Crystal & Symmetry & Functional & Average volume per atom [Å3/atom] \\
\hline
Hg2Cd4STe5 & P3m1 & PBE0-1/3 & 33.3 \\